When cyclo[CH(CH2CH3)CH2CH2CH2CH2](ads) on Ru(10-11) is calculated with detailed balance with unit sticking on optB88-vdW//rev-vdW-DF2 (remark: the same calculation in rev-vdW-DF2 missed its lab check on binding energies), the desorption rate constant at 200 °C, log10(k/s⁻¹) is 5.7, the desorption rate constant at 300 °C, log10(k/s⁻¹) is 7.6 and the desorption rate constant at 400 °C, log10(k/s⁻¹) is 8.9.